Calculated properties

Si0.5Ge0.5(100), with OH on each dimer's Si and H on its Ge, on alternate sides of the row, recoil ejection of Si(OH) from the surface, kick along the outward normal to the group Si(OH) as a whole, which has 3 Si-Ge bonds to the surface and whose Si lies 2.10 Å below the highest atom, 1.22 nm² cell at 0 K | r2SCAN (remark: not checked against measurements) | neutral Si(OH) removal energy at frozen geometry 5.71 eV